Calculated properties

According to r²SCAN, Mg2ZrRh2 (space group I4/mmm) has a bulk modulus of 94 GPa.
According to r²SCAN, ZnTi₄N₃ (space group No. 194) has a bulk modulus of 201 GPa.
At the r²SCAN level, CuP15 (space group P21/c) shows a bulk modulus of 24 GPa.
At the r²SCAN level, YBiSc₂(BO₃)₄ (space group No. 148) shows a bulk modulus of 156 GPa.
According to r²SCAN, Ta₄PtZn₂ (space group No. 191) has a bulk modulus of 209 GPa.
At the r2SCAN+rVV10 level, Na₂Pd₂In (space group No. 164) shows a bulk modulus of 43 GPa.
According to r2SCAN+D4, WBTe₃ (space group No. 164) has a bulk modulus of 37 GPa.
According to r2SCAN+rVV10, La3IrC4 (space group C2/m) has a bulk modulus of 105 GPa.
According to r²SCAN, BaTiP₂ (space group No. 166) has a bulk modulus of 74 GPa.
At the r²SCAN level, MgCu4Sn-type NdMgNi₄ shows a bulk modulus of 126 GPa.
According to r2SCAN+U, ZrMoO₄ (space group No. 141) has a bulk modulus of 271 GPa.
At the r2SCAN+rVV10 level, FrTh₂As₃ (space group No. 187) shows a bulk modulus of 50 GPa.